Calculated properties

Calculations on an In atom (bonded to 4 O and 1 H; to 4 O without the defect; 2.10 Å from the defect) at an O vacancy holding two H (charge 0; as two H on metals; the missing O was bonded to 4 In; nearest metals In at 2.0 Å, In at 2.1 Å, In at 2.9 Å, In at 3.2 Å and In at 3.6 Å) in amorphous In2O3 with r2SCAN (remark: such values missed their lab check, which had only other elements; a learned potential made the glass; the structure isn't a minimum in HSE06) yield a quadrupole coupling C_Q of ¹¹⁵In of -131 MHz and a field-gradient asymmetry η of 0.28. With HSE06 on r2SCAN geometries, we obtain for an In atom (bonded to 5 O; 2.92 Å from the defect) at interstitial H (charge +1; as a hydroxyl; nearest metals Zn at 2.4 Å, Ga at 2.5 Å, In at 2.8 Å, In at 2.9 Å and Zn at 2.9 Å) in InGaZnO₄ with an amorphous structure (remark: such values missed their lab check, which had only other elements; a learned potential made the glass; includes a lasting rearrangement of the glass) a quadrupole coupling C_Q of ¹¹⁵In of 316 MHz. Calculations on an In atom (bonded to 6 O; 3.51 Å from the defect) at interstitial H (charge -1; as H on metal; nearest metals In at 2.0 Å, In at 2.1 Å, Zn at 2.4 Å, Zn at 2.6 Å and Zn at 2.7 Å) in amorphous ternary oxide containing indium and zinc in a mole ratio of 1 to 3 with HSE06 on r2SCAN geometries (remark: such values missed their lab check, which had only other elements; a learned potential made the glass; usually not the lowest form at this charge) yield a quadrupole coupling C_Q of ¹¹⁵In of 163 MHz. Calculations on an In atom (bonded to 6 O at 2.06 to 2.25 Å) in amorphous In-Ga-Zn oxide (In:Ga:Zn = 2:1:1) (defect-free, quenched sample 6) with LAK on r2SCAN geometries (remark: such values missed their lab check, which had only other elements; a learned potential made the glass) yield a quadrupole coupling C_Q of ¹¹⁵In of -259 MHz. With LAK on r2SCAN geometries, we obtain for an In atom (bonded to 6 O at 2.10 to 2.30 Å) in amorphous In-Ga oxide (In:Ga = 3:1) (defect-free, quenched sample 2) (remark: such values missed their lab check, which had only other elements; a learned potential made the glass) a quadrupole coupling C_Q of ¹¹⁵In of -167 MHz. Calculations on an In atom (bonded to 6 O at 2.14 to 2.31 Å) in amorphous In-Ga-Zn-O (In:Ga:Zn = 3:1:2) (defect-free, melt-quenched sample 1) with r2SCAN with semicore states (remark: such values missed their lab check, which had only other elements; a learned potential made the glass) yield a quadrupole coupling C_Q of ¹¹⁵In of 158 MHz.